{"formula": "diamond (carbon)", "case": "Be–vacancy pair, charge -1, spin 1/2, about Cs symmetry, nucleus: C with 4 C at 1.54 to 1.55 Å, 2.45 Å from the atom with the most spin", "xc": "HSE06", "smallest-magnitude principal value of the ¹³C hyperfine tensor [MHz]": 22.4, "¹³C hyperfine tensor eigenvalue with the second-largest absolute value [MHz]": 22.8, "largest-magnitude principal value of the ¹³C hyperfine tensor [MHz]": 34.5, "core-polarization contribution to the ¹³C isotropic hyperfine coupling constant [MHz]": -3.76}